{"compound": "WRu3O8", "space_group": "P2/m", "system": "+3% biaxial strain in the (001) plane", "method": "r2SCAN", "remark": "doubtful: the average over energy may be far from the value at the Fermi level itself, and can even change the other way", "density of states within about 0.4 eV of the Fermi level [states/eV per atom]": 0.535}
{"compound": "Hf₂NbTiO₈", "space_group": "P4̄2m", "system": "-0.75% biaxial strain in the (001) plane", "method": "PBEsol", "remark": "doubtful: the run may have ended in a false, metastable or unconverged electronic or spin state", "density of states within about 0.4 eV of the Fermi level [states/eV per atom]": 0.371, "largest spin moment on one atom [μB]": 0.000, "energy relative to the unstrained cell [meV/atom]": 1.814, "mean in-plane stress, positive in tension [GPa]": -3.091}
{"compound": "Co2PtPd", "space_group": "Pmmm", "system": "spins alternating (010) planes", "method": "PBE", "density of states within about 0.4 eV of the Fermi level [states/eV per atom]": 1.430, "largest spin moment on one atom [μB]": 1.922}
{"compound": "MoNbTi₂O₈", "space_group": "C2/m", "system": "-3% biaxial strain in the (010) plane, other dimensions held", "method": "PBE", "density of states within about 0.4 eV of the Fermi level [states/eV per atom]": 0.409, "spin polarisation near the Fermi level [%]": 18.74, "largest spin moment on one atom [μB]": 1.102}
{"compound": "Zr₃AlC₂ MAX phase", "method": "PBEsol+SOC", "density of states within about 0.4 eV of the Fermi level [states/eV per atom]": 0.303}
{"compound": "Zr₃TiN₂", "space_group": "Imma", "system": "Ima2 order", "method": "PW91", "density of states within about 0.4 eV of the Fermi level [states/eV per atom]": 0.538}
{"compound": "Ga2B4N3P3", "space_group": "P3m1", "method": "r2SCAN+rVV10", "density of states within about 0.4 eV of the Fermi level [states/eV per atom]": 0.163}
{"compound": "VCo2NiSi2", "space_group": "Pmn21", "method": "r2SCAN", "density of states within about 0.4 eV of the Fermi level [states/eV per atom]": 0.902}
{"compound": "NbTi₃O₈", "space_group": "C2/m", "system": "+2.4% biaxial strain in the (001) plane, other dimensions held", "method": "LAK", "remark": "doubtful", "density of states within about 0.4 eV of the Fermi level [states/eV per atom]": 0.372}
{"compound": "Ti₂C", "space_group": "Fd3̄m", "method": "r2SCAN", "density of states within about 0.4 eV of the Fermi level [states/eV per atom]": 0.486}
{"compound": "In3Cu5O4", "space_group": "Pm", "method": "SCAN", "density of states within about 0.4 eV of the Fermi level [states/eV per atom]": 0.088}
{"compound": "W₃MoSi₈", "space_group": "C2/m", "method": "PW91", "density of states within about 0.4 eV of the Fermi level [states/eV per atom]": 0.125}
{"compound": "Ta₂Al", "space_group": "P4₂/mnm", "system": "on the lattice of V2Al", "method": "PBEsol", "density of states within about 0.4 eV of the Fermi level [states/eV per atom]": 0.555}
{"compound": "V₂WMoS₈", "space_group": "Pmm2", "system": "+1.6% biaxial strain in the (010) plane", "method": "PBE+D3(BJ)", "density of states within about 0.4 eV of the Fermi level [states/eV per atom]": 0.456}
{"compound": "CsNaOs₄O₁₂", "space_group": "I4̄m2", "method": "r2SCAN", "density of states within about 0.4 eV of the Fermi level [states/eV per atom]": 0.523}
{"compound": "HfZrNb4N6", "space_group": "C2/m", "method": "revPBE", "density of states within about 0.4 eV of the Fermi level [states/eV per atom]": 0.346}
{"compound": "W3MoSe2Te6", "space_group": "Pm", "system": "+1% biaxial strain in the (001) plane", "method": "optB88-vdW", "density of states within about 0.4 eV of the Fermi level [states/eV per atom]": 0.298}
{"compound": "NbWMo₂S₈", "space_group": "Imm2", "method": "r2SCAN+SOC", "density of states within about 0.4 eV of the Fermi level [states/eV per atom]": 0.208}
{"compound": "Hf₂TiCrN₄", "space_group": "P2/m", "system": "+1.5% biaxial strain in the (100) plane", "method": "PBEsol", "density of states within about 0.4 eV of the Fermi level [states/eV per atom]": 0.437, "largest spin moment on one atom [μB]": 1.908}
{"compound": "SiSe₂", "space_group": "Pa3̄", "method": "PBE+D3(BJ)", "density of states within about 0.4 eV of the Fermi level [states/eV per atom]": 0.402, "energy relative to the Ibam structure [meV/atom]": 330.6}
{"compound": "Cu₂NiSe₃", "space_group": "P6̄m2", "system": "at 4.5 GPa", "method": "PBEsol", "density of states within about 0.4 eV of the Fermi level [states/eV per atom]": 0.654}
{"compound": "WFe₂Al", "space_group": "I4/mmm", "method": "LAK", "density of states within about 0.4 eV of the Fermi level [states/eV per atom]": 0.495, "largest spin moment on one atom [μB]": 2.668}
{"compound": "Mo₃ReS₈", "space_group": "Pmm2", "system": "+1.6% biaxial strain in the (010) plane, other dimensions held", "method": "rev-vdW-DF2", "density of states within about 0.4 eV of the Fermi level [states/eV per atom]": 0.308, "energy relative to the unstrained cell [meV/atom]": 5.840, "mean in-plane stress, positive in tension [GPa]": 3.296}
{"compound": "IrCu₄Al₇", "space_group": "Pmmm", "method": "r2SCAN", "density of states within about 0.4 eV of the Fermi level [states/eV per atom]": 0.304}
{"compound": "Nb2SSe2Te", "space_group": "P3m1", "system": "P3m1 order with 8% unlike pairs", "method": "r2SCAN+D3(BJ)", "density of states within about 0.4 eV of the Fermi level [states/eV per atom]": 0.731}
{"compound": "Sn4S3Se4Te", "space_group": "P3m1", "system": "on the lattice of W4S3Se4Te", "method": "r2SCAN", "density of states within about 0.4 eV of the Fermi level [states/eV per atom]": 0.427}
{"compound": "TaMo3S8", "space_group": "P-6m2", "system": "+3% biaxial strain in the (0001) plane", "method": "GFN1-xTB (tight binding)", "remark": "doubtful: it relaxed to a cell whose proportions differ from the given one's by over 8%", "density of states within about 0.4 eV of the Fermi level [states/eV per atom]": 0.238, "energy relative to the unstrained cell [meV/atom]": 18.12, "mean in-plane stress, positive in tension [GPa]": 5.186}
{"compound": "VTi₂NbSi₈", "space_group": "Amm2", "system": "on the lattice of HfTi2NbSi8", "method": "PBE", "density of states within about 0.4 eV of the Fermi level [states/eV per atom]": 0.481}
{"compound": "TaMo₃Se₈", "space_group": "P6̄m2", "method": "GFN1-xTB (tight binding)", "density of states within about 0.4 eV of the Fermi level [states/eV per atom]": 0.287}
{"compound": "PtNi₂GeSi₂", "space_group": "Pm", "system": "on the lattice of CoNi2GeSi2", "method": "AM05", "density of states within about 0.4 eV of the Fermi level [states/eV per atom]": 0.257}
{"compound": "Pb₂Ge₅Si₅", "space_group": "P3m1", "system": "+1.6% biaxial strain in the (0001) plane, other dimensions held", "method": "PBE", "density of states within about 0.4 eV of the Fermi level [states/eV per atom]": 0.102}
{"compound": "Ni₄Au₃Ag₂Sn₃", "space_group": "P3̄m1", "method": "PBEsol", "density of states within about 0.4 eV of the Fermi level [states/eV per atom]": 0.495}